We ran DFT-PBEsol on monoclinic As1 Li2 P1 S2 Se2 [#6] (3 + 3 superlattice) (remark: doubtful) and found that its reflectance (589 nm) is 45.70 %, its 589 nm refractive index is 2.908 and its extinction coefficient at 589 nm is 2.479.